{"formula": "aqueous etch step in which the Si-O bond of the Sn-silicate cluster SiF₃-OSn(OH)₃ is acid-hydrolyzed with H₃O⁺", "case": "microsolvated by 3 extra waters, 1 mol/L etchant, associative route", "xc": "PBE0-D3(BJ)/SMD//B3LYP-D4", "remark": "this method missed its lab check; a structure keeps a stray imaginary mode; includes the metal's uptake of water; the metal may hold too few waters; forms with a further bridge, which can be much lower, were left out", "Gibbs free energy of TS2 (2 H transfers) relative to the separated reactants at 25 °C [kJ/mol]": 17.7}
{"formula": "gas-phase oxidative addition of CH₄ to the ruthenium complex Ru(cod)(CO)₂, yielding RuH(CH₃)(cod)(CO)₂", "case": "cod: 1,5-cyclooctadiene", "xc": "PW6B95-D3(BJ)//ωB97X-D3(BJ)", "remark": "the same calculation in ωB97M-V missed its lab check on transition metals' reaction enthalpies", "enthalpy change of the reaction at 298 K [kJ/mol]": 12.4}
{"formula": "reaction Cu(Me-amd)* → Cu* + Me-amd* on Al-terminated θ-CuAl2(001) precovered with 15.7 Al per nm²", "case": "1.46 nm² cell, Me-amd: N,N'-dimethylacetamidinate", "xc": "optB88-vdW//rev-vdW-DF2", "remark": "the same calculation in rev-vdW-DF2 missed its lab check on clean surfaces' barriers", "transition-state energy relative to the gas-phase reactant [eV]": -4.41}
{"formula": "polar Pca2_1 Hf₀.₅Zr₀.₅O₂(111) slab between the (0001) faces of two ruthenium electrodes shorted together", "case": "6 cation planes thick, ordered alloy, hcp Ru strained to fit the film, abrupt single-domain model, polarization counted from cubic fluorite, with Al in place of the metal of the electrode's first plane at its top interface", "xc": "LDA on r²SCAN+rVV10 geometries", "remark": "not checked against measurements", "change in mean electron barrier of both interfaces on polarization reversal (P_up − P_down) [eV]": -0.04, "up-polarity energy with respect to down polarity [J m⁻²]": 0.27}
{"formula": "Ru₂Al₃", "sg": "I4/mmm", "case": "free-standing [100] nanowire (d = 0.75 nm), 10 atoms per unit cell, composition Al₆Ru₄, T = 300 K, transport along the wire axis, projected onto atomic spheres", "xc": "r2SCAN meta-GGA", "remark": "magnetic here, unlike the bulk, perhaps spuriously; functionals differ widely on its moments; another spin state competes", "fraction of the ballistic conductance carried by undercoordinated atoms [%]": 99.0}
{"formula": "amorphous SiO₂ (densified)", "case": "reaction Si-O + NH3 → Si-NH2 + H-O of one molecule with one Si-O bond, min. found across such bonds", "xc": "r²SCAN+rVV10", "remark": "barely checked against measurements; the glass is a bond-switching model; probably about 0.2 eV too low, to judge by coupled cluster on molecules", "ΔE‡ (relative to the separated gas molecule and glass) [eV]": 0.24}
{"formula": "interstitial H near the interface of SiO2 on Si(001)", "case": "0.5 Å into the Si from interface 1, bonded to 1 O at charge +1, bonded to 1 Si at charge -1", "xc": "HSE06 hybrid DFT", "remark": "one site in one model; its depth differs with its charge", "total spin moment in charge state +1 [μ_B]": 0.00, "H–O bond length, the shortest bond of the H atom, in charge state +1 [angstrom]": 0.972, "q_IAO(H), charge state +1 [e]": 0.45}
{"formula": "monoclinic zirconia", "sg": "P2₁/c", "case": "complex formed by a Ta-for-Zr substitution and a Cl-for-O substitution, charge -1, spin 1/2, on the O site with 3 Zr at a mean 2.09 Å, about C1 symmetry, nucleus: Zr with 6 O at 2.03 to 2.26 Å and 1 Cl at 2.60 Å, 3.64 Å from the atom with the most spin", "xc": "r²SCAN on HSE06 geometries", "remark": "not checked against measurements; this charge is never the stable one; the sign means little, as η is near 1", "e²qQ/h (⁹¹Zr) [MHz]": 35.8}
{"formula": "reaction Al(C2H5)2(hfac)* → Al(C2H5)2* + hfac* on Al/Cu-terminated η2-CuAl(001) (axes b < c < a)", "case": "hfac: hexafluoroacetylacetonate", "xc": "harmonic transition-state theory on rev-vdW-DF2", "remark": "this method missed its lab check on barriers; a lower path, on which other bonds change too, may exist; only an estimate, as no saddle converged", "log10 of the rate constant of the forward reaction in s⁻¹ at 200 °C": -3.9, "log10 of the rate constant of the forward reaction in s⁻¹ at 300 °C": -0.8, "log10 of the rate constant of the forward reaction in s⁻¹ at 400 °C": 1.4, "log10 of the site-normalized backward rate constant in s⁻¹ at unit coverages, 300 °C": 4.3, "log10 of the reaction probability per gas-surface collision at 300 °C": 0.0}
{"formula": "GaAs (gallium arsenide)", "case": "interstitial Ti, charge +1, spin 3/2, about Td symmetry, nucleus: Ga with 4 As at 2.45 to 2.46 Å, 4.71 Å from the atom with the most spin, mean of 12 alike", "xc": "HSE06 hybrid DFT", "remark": "the isotropic part lacks core polarization", "principal value of A(⁶⁹Ga) closest to zero [MHz]": 7.42, "⁶⁹Ga principal hyperfine coupling constant (second largest in magnitude) [MHz]": 7.62, "largest-magnitude principal value of the ⁶⁹Ga hyperfine tensor [MHz]": 8.50}
{"formula": "bixbyite scandium oxide", "case": "complex formed by a Zr-for-Sc substitution and a F-for-O substitution, lowest-energy configuration for each charge state", "xc": "r2SCAN meta-GGA", "remark": "the supercell may bias an open shell's anisotropy; not checked against measurements", "min. slope of formation energy vs. (001) biaxial tensile strain across orientational variants of the defect, q = -1, E_F = VBM [meV/%]": -130, "(dE_f/dε_∥)_max over orientations, (001) biaxial strain, tension positive, q = -1, E_F = E_VBM [meV/%]": -118, "strain sensitivity of the defect formation energy under [110] uniaxial tensile stress, signed minimum over orientations (q = -1, Fermi level at VBM) [meV/%]": -64, "upper limit over orientations of the formation energy vs. tensile strain slope, uniaxial stress along [110], charge -1, Fermi energy at the valence band edge [meV/%]": -35}
{"formula": "GaN(0001) with 75% of the surface Ga atoms terminated by OH and 25% by H₂O, after replacement of 8.6 OH/nm² with Br", "case": "reaction OH(surface) + HBr(g) → Br(surface) + H2O(g), periodic surface cell, 1.05 nm² in area", "xc": "r²SCAN+rVV10", "remark": "not checked against measurements; a rebuilt layer, which a real surface needn't reach; the polar slab has an unscreened field; the starting surface has a lower form", "average ΔE of reaction over the coverage range from zero to the present coverage [eV]": -0.34, "mean energy of reaction for raising the coverage from 5.7 per nm² to this value [eV]": 0.21}
{"formula": "a-InGaZnO₄ model prepared by cooling at 3 K/ps", "case": "O atom (neighbours Zn at 1.97 Å (which has 4 O), In at 2.10 Å (6 O), In at 2.27 Å (5 O), In at 2.45 Å (6 O)), non-defective cell, melt-quench realization 8, spectrum broadened by 1 eV, photon energies calibrated using the experimental ZnO peak", "xc": "LAK with a full core hole on r²SCAN geometries", "remark": "not checked against measurements; a learned potential made the glass", "absolute height of the 1st of 4 peaks in the oxygen K-edge absorption spectrum [Mb]": 0.95, "maximum cross-section σ_max of O K-edge absorption peak 2 of 4 [Mb]": 0.80, "maximum cross-section of the 3rd of 4 peaks in the O K-edge absorption spectrum [Mb]": 0.40, "maximum cross-section of the 4th of 4 peaks in the O K-edge absorption spectrum [Mb]": 0.33}
{"formula": "(100) germanium with a 2×1 dimer reconstruction and every dimer atom singly H-terminated", "case": "etch step (*Ge)2(*GeH)Ge• + CH3F(g) → (*Ge)2(*GeH)GeF + CH3(g) (the dangling bond taking F from CH3F), simulation box with 1.28 nm² in-plane area", "xc": "HSE06-D3(BJ)//r²SCAN+rVV10 with a CCSD(T) cluster correction", "remark": "this method missed its lab check on barriers; semilocal DFT tends to lower or remove radicals' barriers", "activation barrier relative to the adsorbed reactants [eV]": 1.47, "transition state energy E_TS referenced to the free reactants [eV]": 1.26, "reverse activation barrier with respect to the adsorbed final state [eV]": 1.42, "overall energy barrier (largest increase from any state to a subsequent one, including desorption) [eV]": 1.47}
{"formula": "amorphous Al2O3 with 7.2 OH per nm²", "case": "Cl atom (bonded to Nb; one of 5 alike) of intact adsorbed NbCl5, coverage 0.90 per nm²", "xc": "r²SCAN ΔSCF on r²SCAN+rVV10 geometries", "remark": "not checked against measurements; one small patch, and a learned potential made the glass; the surface is metastable, as it has a lower form", "core-level Cl 2p3/2 binding-energy shift relative to Cl bonded to Nb in gaseous NbCl₅, a mean over 5 such atoms [eV]": -1.78, "initial-state part of the Cl 2p3/2 BE shift, referenced to Cl bonded to Nb in gaseous NbCl₅, mean over 5 such atoms [eV]": -0.99, "final-state relaxation contribution to the Cl 2p3/2 core-level binding-energy shift vs. gaseous NbCl₅ (Cl bonded to Nb, mean over 5 such atoms) [eV]": -0.79}
{"formula": "fluorinated (001)-oriented m-HfO₂ slab with 7.6 bridge-bonded F atoms per nm²", "case": "C atom (bonded to 2 H, C and Zn, and to Hf of the surface) of intact adsorbed ZnEt2, adsorbed at an areal density of 0.95/nm²", "xc": "r²SCAN on r²SCAN+rVV10 geometries", "remark": "one of several forms of this termination; the surface is metastable, as it has a lower form", "C Bader charge (ground state) [e]": -0.45, "Bader charge on core-ionised C, counting the hole's positive charge [e]": -1.19, "adsorbate Bader electron gain in the core-hole state (overstates charge transfer)": 0.18}
{"formula": "amorphous GaZnO_x (Ga/Zn = 2/1)", "case": "Zn atom (neighbours O at 1.91, 1.93, 1.99 and 2.05 Å; nearest metal Zn at 2.97 Å; 2.57 Å from the defect) at interstitial H (charge +1; as a hydroxyl; nearest metals Ga at 2.4 Å, Ga at 2.6 Å, Zn at 2.6 Å, Ga at 2.6 Å and Zn at 3.2 Å)", "xc": "HSE06 ΔSCF on r²SCAN geometries", "remark": "not checked against measurements; a learned potential made the glass; without the cell's charged background, about 0.2 eV higher per unit of positive charge", "core-electron binding energy shift ΔCEBE of Zn 2p from the Zn mean in the defect-free film [eV]": -0.19}
{"formula": "hydrogen-terminated silicon (110) with one hydrogen atom on each outermost silicon atom", "case": "O atom (in CH3O2; bonded to H and C) of reacted HCOOH (turned into CH3O2 (with H from the slab, on Si)), adsorbed at an areal density of 0.80/nm²", "xc": "HSE06 ΔSCF on r²SCAN+rVV10 geometries", "remark": "not checked against measurements; other products may be lower", "O 1s core-electron binding energy shift (ΔCEBE) relative to the O with bonded neighbours H and C in HCOOH vapour [eV]": -2.98}
{"formula": "In-Ga-Zn oxide (amorphous, 1:4:1 metal atomic ratio)", "case": "O atom (neighbours Ga at 1.90 Å (which has 5 O), Zn at 1.99 Å (3 O), In at 2.20 Å (5 O), In at 2.22 Å (5 O); 2.56 Å from the defect) at interstitial H (charge -1; as H on metal; nearest metals Zn at 1.8 Å, In at 1.9 Å, Ga at 2.9 Å, Zn at 2.9 Å and In at 3.1 Å)", "xc": "HSE06 ΔSCF on r²SCAN geometries", "remark": "not checked against measurements; a learned potential made the glass; usually not the lowest form at this charge; without the cell's charged background, about 0.2 eV higher per unit of positive charge", "core-electron binding energy shift ΔCEBE of O 1s from the O mean in the defect-free film [eV]": -0.69}
{"formula": "initially bare Cu2O(111), after replacing 4.8 O per nm² by 2 Cl each", "case": "removal of one surface atom as CuCl(g), 1.24 nm² cell", "xc": "HSE06//r²SCAN+rVV10", "remark": "not checked against measurements; a rebuilt layer, which a real surface needn't reach; an upper bound", "E_rem, lowest value among the sites found, any ligands sourced from the surface [eV]": 2.42}
{"formula": "a free-standing (100) film of 6 cation layers cut from polar orthorhombic (Pca21) ZrO2", "case": "polar axis c, 1×2 cell, bare, doped with 1 Zn for Zr and 1 O vacancy per 51 Å² cell, dopants in the outermost cation layer", "xc": "one-shot HSE06 on r²SCAN+rVV10 orbitals and geometries", "remark": "the same calculation in r2SCAN+rVV10 missed its lab check; the doped film is only metastable with the dopants in the middle; includes a rearrangement of a face with the dopants in the middle", "energy of segregation from the centre of the film (negative if favourable) [eV per Zn]": -1.606}
{"formula": "the gas-phase dissociative ionization e⁻ + ScH(NEtMe)2 → ScH(NEtMe)⁺ + NEtMe + 2 e⁻", "xc": "ωB97M-V//ωB97X-D3(BJ)", "remark": "not checked against measurements", "E_th (thermochemical, 0 K) [eV]": 9.32}
{"formula": "slab model of the orthorhombic Pca21 Hf₀.₅Zr₀.₅O₂ (101) surface (free-standing, 8 cation layers)", "case": "polar axis c, Hf and Zr in alternate planes, with 1 × (O replaced by N on the positive face and O replaced by F on the negative face) per 37 Å² cell", "xc": "r²SCAN on r²SCAN+rVV10 geometries", "remark": "not checked against measurements; the bare film is only metastable", "energy change from the bare film (per pair of charges put on the faces, taking up HF and NH3 and giving off H2O, negative if favorable) [eV]": -0.264}
{"formula": "As vacancy near the pseudomorphic In₀.₅Al₀.₅As/In₀.₅Ga₀.₅As(001) interface", "case": "depth in In₀.₅Al₀.₅As = 2.2 Å relative to interface 1, first-shell neighbours 2×Al, 2×In", "xc": "HSE06 hybrid DFT", "remark": "one site in one model; one charge is only metastable; this method missed its lab check", "position of the vertical +3 → +2 level above the top of the valence band of In₀.₅Ga₀.₅As [eV]": 0.48, "relaxation energy after the vertical transition from charge +3 to +2 [eV]": 0.52, "configuration-coordinate difference ΔQ between the +3 and +2 charge states [amu^½ Å]": 9.7}